Calculated properties

formula & space group & system & theory & result \\
\hline
VSe$_3$ & P2$_1$/m, #11 & temperature: 300 K & r²SCAN+rVV10 & median speed of the phonons responsible for heat conduction along the easiest heat-flow direction 1.8 km s⁻¹; median lifetime of the phonons responsible for heat conduction along the easiest heat-flow direction 13 ps \\
ω-Hf & - & temperature: 300 K & r2SCAN & median speed of heat-carrying phonons along the lowest-κ direction 1.4 km s⁻¹; median relaxation time τ of the heat carriers in the most thermally resistive direction 13 ps \\
barium manganese hafnium selenide Ba₂MnHfSe₅ & Cmc2₁ & at a temperature of 300 K & r²SCAN+rVV10 & median speed of the phonons responsible for heat conduction along the easiest heat-flow direction 1.4 km s⁻¹; median lifetime of the phonons responsible for heat conduction along the easiest heat-flow direction 9.0 ps \\
Rb2MnTe2 & Ibam & at 300 K & r²SCAN+rVV10 & median speed of the phonons responsible for heat conduction along the easiest heat-flow direction 1.2 km s⁻¹; median lifetime of the phonons responsible for heat conduction along the easiest heat-flow direction 8.4 ps \\
Sc$_2$CaSe$_4$ & P2/m, #10 & temperature: 300 K & r²SCAN+rVV10 & median speed of heat-carrying phonons along the lowest-κ direction 1.4 km s⁻¹; median relaxation time τ of the heat carriers in the most thermally resistive direction 13 ps \\
BeB$_2$C$_2$ & Pmmn, #59 & temperature: 600 K & r2SCAN & median speed of the phonons responsible for heat conduction along the easiest heat-flow direction 8.0 km s⁻¹; median lifetime of the phonons responsible for heat conduction along the easiest heat-flow direction 4.3 ps \\
Ge$_8$Se$_7$S & P$\bar{1}$, #2 & temperature: 300 K & r²SCAN+rVV10 & median speed of heat-carrying phonons along the lowest-κ direction 1.2 km s⁻¹; median relaxation time τ of the heat carriers in the most thermally resistive direction 33 ps \\
epsilon-Bi$_2$O$_3$ & - & temperature: 300 K & r2SCAN & median speed of the phonons responsible for heat conduction along the easiest heat-flow direction 1.4 km s⁻¹; median lifetime of the phonons responsible for heat conduction along the easiest heat-flow direction 7.4 ps \\
Tb$_2$OSeF$_2$ & P6$_3$/m, #176 & temperature: 600 K & r2SCAN & median speed of the phonons responsible for heat conduction along the easiest heat-flow direction 1.6 km s⁻¹; median lifetime of the phonons responsible for heat conduction along the easiest heat-flow direction 3.5 ps \\
NaAsS2 & P21/c & at 300 K & r2SCAN & median speed of the phonons responsible for heat conduction along the easiest heat-flow direction 1.7 km s⁻¹; median lifetime of the phonons responsible for heat conduction along the easiest heat-flow direction 6.2 ps \\
CuErBaS$_3$ & Cmcm, #63 & temperature: 300 K & r2SCAN & median speed of heat-carrying phonons along the lowest-κ direction 1.4 km s⁻¹; median relaxation time τ of the heat carriers in the most thermally resistive direction 16 ps \\
AgGa(SeO4)2 & C2/m & at 300 K & r2SCAN & median speed of heat-carrying phonons along the lowest-κ direction 1.0 km s⁻¹; median relaxation time τ of the heat carriers in the most thermally resistive direction 1.0 ps \\